Computed values

formula	symmetry	system	theory	remark	mean electron mass [m_e]
Rb$_2$Au$_6$P$_2$IBr	P3m1, no. 156	superlattice with 1/1 periodicity	DFT (PBE)	-	0.14
lithium copper tantalum oxide LiCuTa₂O₆	R3̄, #148	2:2 superlattice	DFT (PBEsol)	-	0.61
Cd$_2$MgZnTe$_4$	P222$_1$, no. 17	superlattice with 2/2 periodicity	DFT (PBE)	-	0.10
KSnP	P6$_3$mc, no. 186	-	DFT (PBEsol)	doubtful	0.31
Al$_3$PAs$_2$	Imm2, no. 44	-	DFT (PBEsol)	doubtful	0.31
Al2PAs	P-4m2	-	PBE+D3	-	0.30
AlInGaP$_2$As	Pmm2, no. 25	superlattice with 1/1 periodicity	DFT (PBE)	-	0.09
Ge$_4$SSe$_3$	Pm, no. 6	-	rev-vdW-DF2	-	0.24